1. SiO2(101) (α-cristobalite, 4.9 single silanols/nm²), band of the Hf-N stretch of N bonded to two C and Hf (mixed with the rock of CH3 bonded to N; symmetric N-C stretch of CH3 bonded to N; the higher in wavenumber of 2 such; one mode per cell) at the reacting site after the step O-H* + HfCp(NMe2)3 → O-Hf(C5H5)(NMe2)2* + HNMe2, simulation cell of 1.6 nm²: rev-vdW-DF2 (remark: not checked against measurements; the product may have lower forms) infrared intensity (per cell, field normal to the surface) 0.2 km/mol